Simulation summary

When GaP:Cd (F-43m, N_Cd = 3.9×10²⁰ cm⁻³, 1.56% of Ga sites) (neutral dopants in a periodic supercell, undoped r2SCAN lattice parameters) is calculated with r²SCAN (remark: not checked against measurements), the mean linear lattice strain if the cell were freed is 0.110 %, the linear lattice strain per dopant density is 2.84 Å³ and the calculated change in the band gap from the dopants' lattice strain alone is 0.006 eV.
We ran HSE06 ΔSCF on r²SCAN geometries on an Ir-on-In substitution (IrIn) in InP (charge +2, atom: P with 1 Ir at 2.27 Å and 3 In at 2.66 Å, 2.3 Å from the defect) (remark: such values missed their lab check, which had only other elements; one k-point can split like atoms by about 0.3 eV) and found that its core-level P 2p binding-energy shift (relative to the perfect crystal) is 1.12 eV.
We ran transition-state theory on r²SCAN+rVV10 on one Ar atom in InGaZnO₄ in the amorphous state (bottleneck of one cell, d(center–nearest atom) = 0.75 Å in the unperturbed host, guest–host d_min = 2.70 Å for Ar···In) (remark: not checked against measurements; a learned potential made the glass; bonds of the glass change; the gas only turns or shifts at the saddle; a lower path may be missing; uncertain by an order of magnitude or more; a real film may be far more permeable) and found that its log10 of the permeability in mol/(m s Pa) (that cell's, dilute gas, 25 °C) is -88.1, its log10 of the permeability in mol/(m s Pa) (that cell's, dilute gas, 200 °C) is -60.8 and its log10 of the permeability in mol/(m s Pa) (that cell's, dilute gas, 400 °C) is -46.9.
When the ligand transfer F* + PCl3 → Cl* + PFCl2, which hands Cl to a top Zn atom (originally bonded to 4 F and 1 O) on fluorinated hexagonal wurtzite (P6_3mc) ZnO(10-10) with 11.9 F/nm² (1.34 nm² surface cell) is calculated with rev-vdW-DF2//r²SCAN+rVV10 (remark: not checked against measurements; the product has a lower form; the surface is metastable, as it has a lower form), the reaction energy (from the separated reactants to the separated products) is 0.12 eV and the desorption energy of the gaseous product is 0.48 eV.
We ran HSE06 on r²SCAN geometries on a Ga atom (bonded to 5 O at 1.86 to 2.01 Å) in gallium zinc oxide (amorphous, 1 Ga per 5 Zn) (quenched sample no. 6, free of defects) (remark: such values missed their lab check; a learned potential made the glass) and found that its quadrupole coupling C_Q of ⁷¹Ga is 4.0 MHz.
When the band of the C-C stretch of CH2 bonded to C and N (2 modes per cell) at the reacting site after the step O-H* + SiMe3(NC4H8) → O-SiMe2(NC4H8)* + CH4 on α-cristobalite SiO₂(101) slab bearing 4.9 single silanols (≡Si-OH) per square nanometer of surface (cell area 1.6 nm²) is calculated with r²SCAN+rVV10 (remark: such values missed their lab check in r2SCAN+rVV10; the product may have lower forms), the harmonic wavenumber (intensity-weighted mean) is 974 cm-1.
When a free-standing (001) film of 6 cation layers cut from monoclinic (P21/c) HfO2 (2×1 cell, bare, doped with 1 N for O and 1 F for O per 53 Å² cell, dopants in the middle layers) is calculated with r²SCAN+rVV10 (remark: not checked against measurements), the solution energy (taking up HF and NH3 and giving off H2O) is 1.985 eV per N and the magnitude of the change on doping in the vacuum-level step is 0.46 eV.
We ran HISS on near-interfacial V_O defect with one F atom added, a-HfO₂ on a-SiO₂ (d_int = 0.8 Å (in a-SiO₂, from interface #1)) (remark: one site in one model; shallow levels aren't counted) and found that its stable charge across the gap of amorphous HfO2 is 1 e.
We ran r²SCAN+rVV10 on the short-circuited CoSi₂/o-Hf₀.₅Zr₀.₅O₂/CoSi₂ heterostructure (polar Pca2_1 phase, Si-terminated electrodes, all layers (001)-oriented) (8 cation planes thick, ordered alloy, fluorite-type CoSi2 strained to fit the film, abrupt single-domain model, polarization counted from cubic fluorite, with 1/2 O added and 1/2 H added for each outermost cation at its top interface, at the top electrode) (remark: this method missed its lab check; the electrode is strained by up to 5.1%; an electrode reconstructed; electrons in the film probably pin an interface's barrier; includes any change in the interface's bonding) and found that its change in the electron barrier on polarization switching (pointing away from the electrode minus toward it) is 2.06 eV.
When a B–Mg defect pair (BN–MgB) in hexagonal BN (-1 charge state, lattice parameters fixed at experimental values) is calculated with r²SCAN (remark: leaves out electrons in basins with no nucleus), the Bader charge of B (one atom 1.3 Å from the defect's centre) is -0.10 e, the Bader charge of N (mean over 2 atoms 2.0 Å from the defect's centre) is -2.18 e, the Bader charge of B (one atom 2.0 Å from the defect's centre) is 1.36 e, the Bader charge of B (one atom 2.1 Å from the defect's centre) is 1.32 e, the Bader charge of B (mean over 2 atoms 2.7 Å from the defect's centre) is 2.22 e and the Bader charge of B (one atom 3.0 Å from the defect's centre) is 1.94 e.
We ran r²SCAN+rVV10 on a vacuum-separated Hf₀.₅Zr₀.₅O₂ (111) slab containing 6 cation layers and constructed from the monoclinic structure (space group P21/c) (Hf and Zr in alternate planes, bare, doped with 2 N for O and 1 O vacancy per 49 Å² cell, dopants in the middle layers) (remark: not checked against measurements; the k-mesh can miss a band edge) and found that its ionisation energy (face with the higher vacuum level) is 7.01 eV, its ionisation energy (face with the lower vacuum level) is 6.98 eV, its electron affinity (face with the higher vacuum level) is 3.36 eV, its electron affinity (face with the lower vacuum level) is 3.34 eV and its calculated band gap (counting any surface states) is 3.6 eV.
When Cr on Si's site at the C core of the Frank partial of vacancy type in SiC (P63mc) (4H polytype, Burgers vector 1/4[0001], line along ⟨11-20⟩, fault plane (0001), lowest core structure found, one defect per 12.3 Å of line) is calculated with HSE06 on r²SCAN geometries (remark: the same calculation in r2SCAN missed its lab check in Si), the binding energy to the dislocation (positive if they attract, charge 0) is 1.54 eV and the binding energy to the dislocation (positive if they attract, charge -1) is 2.22 eV.
We ran r²SCAN+rVV10//rev-vdW-DF2 on Si₃H₈(a) → SiH₃SiHSiH₃(a) + H(a) on Si-terminated CoSi₂(111) predosed to a coverage of 9.0 Cl atoms/nm² (surface cell area 1.12 nm²) (remark: not checked against measurements; the surface itself rearranges; the layer rearranges into a higher form than its reference, and a lower one may exist; may include a further rebuilding of the surface) and found that its reaction energy (each species adsorbed separately) is 0.64 eV.
We ran RPBE//rev-vdW-DF2 on SiF(ads) on Ir(100) (surface cell area 1.19 nm²) and found that its mean formation energy per adsorbate (11.8 per nm², against HF(g), SiH4(g) and H2(g)) is -2.69 eV.
We ran r²SCAN+rVV10 on r²SCAN geometries on one W interstitial in hydrogenated amorphous silicon carbide, a-SiC:H, at 42% H (averaged over cells with only the lowest-energy site of each counted) (remark: not checked against measurements; the glass is a bond-switching model; charge or spin leaves the guest in some cells; inside a band) and found that its transition level above valence band (+3/+2) is -0.94 eV.
When an In atom (bonded to 5 O; 3.77 Å from the defect) at an O vacancy holding one H (charge -1; as H on metal; the missing O was bonded to 4 Zn; nearest metals Zn at 1.8 Å, Zn at 1.8 Å, Zn at 2.0 Å, Zn at 2.1 Å and Zn at 2.9 Å) in indium zinc oxide (amorphous, 1 In per 2 Zn) is calculated with LAK on r²SCAN geometries (remark: such values missed their lab check, which had only other elements; a learned potential made the glass; it may ionize in a larger cell; metals trap two of the electrons, and in HSE06 such forms are almost never as stable as charge +1), the quadrupole coupling C_Q of ¹¹⁵In is 192 MHz.
When the reaction O(g) → O(surface) on Ge(111) with a full Cl monolayer, one per outermost Ge, plus 2.4 adsorbed O per nm² (1.25 nm² surface cell) is calculated with HSE06//r²SCAN+rVV10 (remark: r2SCAN+rVV10 missed its lab check on metals; a rebuilt layer, which a real surface needn't reach), the mean reaction energy (from zero up to this coverage) is -4.42 eV.
We ran HSE06 on r²SCAN geometries on a Ga atom (bonded to 4 O; 3.30 Å from the defect) at interstitial H (charge -1; as a hydroxyl; nearest metals In at 2.4 Å, Ga at 2.6 Å, In at 2.8 Å, Ga at 3.1 Å and Ga at 3.3 Å) in indium gallium oxide (amorphous, 1 In per 1 Ga) (remark: such values missed their lab check; a learned potential made the glass; metals trap two of the electrons, and in HSE06 such forms are almost never as stable as charge +1) and found that its quadrupole coupling C_Q of ⁷¹Ga is 22.1 MHz.
When Al on Ge's site next to Si on Ge's site in α-quartz GeO2 (P3121) (charge +1, spin 1, about C1 symmetry, nucleus: O with 1 Al at 1.68 Å and 1 Ge at 1.73 Å, 2.95 Å from the atom with the most spin) is calculated with HSE06, the net p spin on the atom (in its PAW sphere) is 0.091 electrons.
When a Na-on-Nb substitution (NaNb) in tetragonal NbAl₃ (I4/mmm) is calculated with r²SCAN, the Bader charge of Na is 0.74 e, the magnetic moment of Na is 0 μB, the relaxation volume is 7.7 Å³ and the shortest Na-Al distance is 2.75 Å.
When the aqueous cleavage of the Si-O bond of Si(OH)3-OC(O)CH3 (a cluster model of deposited SiO2) by H3PO4 (3 further explicit waters, etchant at 1 mol/L, associative path) is calculated with ωB97M-V/SMD//B3LYP-D4 (remark: this method missed its lab check), the Gibbs energy barrier at 25 °C (largest rise from the reactants or any minimum reached first) is 36.6 kJ/mol, the log10 of the Eyring rate per bond in s⁻¹ (25 °C, 1 mol/L of etchant) is 6.4 and the log10 of the second-order Eyring rate constant per bond in L mol⁻¹ s⁻¹ (25 °C, dilute limit) is 6.4.
We ran rev-vdW-DF2 on *CH₂C(CH₂)NH → *CH₂C(CH₂)N + *H on NiAl(100) (Al-terminated) (remark: not checked against measurements) and found that its reaction energy (each species adsorbed separately) is -0.67 eV.
When La–K co-substituted SrZrO₃ perovskite, 1 La + 1 K on Sr sites in a 8-f.u. cell (lowest-energy configuration found, zero stress, space group Pm) is calculated with r²SCAN+rVV10 (remark: not checked against measurements), the share of O in the valence band edge is 0.96, the share of Zr in the conduction band edge is 0.83, the share of O in the conduction band edge is 0.07 and the share of Sr in the conduction band edge is 0.07.
We ran PBEsol on r²SCAN+rVV10 geometries on a wurtzite Al₀.₆₇Sc₀.₃₃N(0001) thin-film capacitor with its top and bottom Pt(111) electrodes shorted together (8 cation planes, ordered alloy with zigzag chains of the minority cation, fcc Pt strained to the film, abrupt single-domain model, first metal plane of the top electrode replaced by Nb, polarization pointing toward the top interface) (remark: the same calculation in HSE06 missed its lab check; an electrode reconstructed) and found that its electron barrier (interface that the polarization points away from) is 1.53 eV, its electron barrier (interface that the polarization points toward) is 1.38 eV, its hole barrier (interface that the polarization points away from) is 1.25 eV and its hole barrier (interface that the polarization points toward) is 1.39 eV.
We ran r²SCAN molecular dynamics on the recoil ejection of Ru from the surface of initially clean Ru(0001) surface with O at a coverage of 4.0 × 10¹⁴ cm⁻² (outward kick perpendicular to the surface on the Ru atom (9 Ru-Ru plus 1 Ru-O surface bonds, 1.13 Å below the top atom), 0.76 nm² supercell at 0 K, one trajectory after 9.804 eV recoil) and found that its magnetic moment within the Ru's atomic spheres (at 13.74 fs) is 0.00 μB, its magnetic moment within the Ru's atomic spheres (at 25.51 fs) is 2.09 μB, its magnetic moment within the Ru's atomic spheres (at 40.89 fs) is 2.69 μB, its magnetic moment within the Ru's atomic spheres (at 58.16 fs) is 2.87 μB, its magnetic moment within the Ru's atomic spheres (at 76.16 fs) is 2.97 μB and its magnetic moment within the Ru's atomic spheres (at 97.16 fs) is 2.99 μB.
We ran HSE06 on substitutional indium (In_Hf) near the interface in an amorphous HfO₂-on-In₂O₃ stack, both layers amorphous (5.4 Å from interface 1 in a-HfO₂, coordinated by 7 O) (remark: one site in one model; a metastable level; this method missed its lab check) and found that its transition level above valence band of amorphous In2O3 (0/-1) is 0.73 eV, its transition level below conduction band of amorphous In2O3 (0/-1) is 1.31 eV, its transition level above valence band of amorphous HfO2 (0/-1) is 0.99 eV and its transition level below conduction band of amorphous HfO2 (0/-1) is 4.56 eV.
When Co on Ga's site in β-Ga2O3 (C2/m) (on the Ga site with 6 O neighbours at a mean 2.00 Å, net spin 0 μB at charge 0 and 1 μB at charge -1, in a metastable form at charge -1) is calculated with r²SCAN (remark: the spin is unsure; a lower electronic state was found; the host also self-traps holes; such energies were too low in their lab check), the vertical emission energy if radiative (hole capture at charge -1) is 1.69 eV.
We ran r²SCAN ΔSCF on HSE06 geometries on a Si atom (bonded to 1 O at 1.62 Å and 3 Si at 2.33 to 2.35 Å; bonded to the added O; 2.8 Å into the Si from the Si/SiO2 interface at the channel's upper face) at interstitial O (charge 0; 3.5 Å into the Si from the Si/SiO2 interface at the channel's upper face) in a stack of HfO₂/SiO₂/Si(001) (remark: atoms' shifts narrowly missed their lab check; one small model of the interface; the frozen core made Si's shifts 12% too large in test molecules) and found that its core-level Si 2p binding-energy shift (relative to the mean line inside the Si without the defect) is 0.81 eV.
We ran r²SCAN on Mn on Ga's site next to P on N's site in wurtzite GaN (P63mc) (in its lowest form at each charge) (remark: not checked against measurements) and found that its transition level above valence band (+2/+1) is 0.44 eV, its pressure coefficient of the transition level's height above the valence band (+2/+1) is -1 meV/GPa and its pressure coefficient of the transition level's depth below the conduction band (+2/+1) is 37 meV/GPa.
When a C atom (bonded to 3 H and C; 5.2 Å above the adsorbate-free surface's top heavy atom; one of 3 alike) of intact adsorbed Hf(NEtMe)4 on a-Al₂O₃ functionalized with OH at 7.2 groups/nm² (surface coverage 0.45 nm⁻²) is calculated with r²SCAN on r²SCAN+rVV10 geometries (remark: one small patch, and a learned potential made the glass; the surface is metastable, as it has a lower form; at best metastable, as a reacted form is lower), the Bader charge of C (ground state) is -0.07 e, the Bader charge of C (with the core hole, counting its charge) is -1.08 e, the adsorbate's gain of Bader electrons with the core hole (which overstates the charge transfer) is 0.07 and the range of the initial-state C 1s shifts over the like atoms (highest less lowest) is 0.06 eV.
When an isolated Fe adatom on Pd(111) is calculated with transition-state theory on PBEsol (remark: the same calculation in r2SCAN+rVV10 missed its lab check on barriers; only a scale, as the barrier is under 3 kT), the rate per path of hopping in the easiest direction (400 °C) is 1.9e+11 s⁻¹.
When the band of the symmetric N-H stretch of hydrogen-bonded NH2 bonded to Hf and Si (one mode per cell) at the reacting site after the step N-H* + HfI4 → N-HfI3* + HI on β-Si₃N₄(0001) surface terminated with 6.0 NH₂ and 6.0 NH per nm² (cell area 1.5 nm²) is calculated with PBEsol (remark: not checked against measurements; the product may have lower forms), the infrared intensity (per cell, field normal to the surface) is 0.0 km/mol.